Calculated properties

HSE06 run on (111) silicon with a SiO2 overlayer, Si dangling bond (backed by three Si, a centre of the Pb family) near the interface, Si side of interface 2, d = 0.8 Å (remark: one site in one model; this method failed its lab check) finished: vertical charge transition level above the Si VBM (charge 0 → -1) = 1.34 eV, relaxation energy after the vertical transition from charge 0 to -1 = 0.39 eV, vertical charge transition level above the Si VBM (charge -1 → 0) = 0.45 eV, relaxation energy after the vertical transition from charge -1 to 0 = 0.51 eV, total mass-weighted displacement, 0/-1 = 3.1 amu^½ Å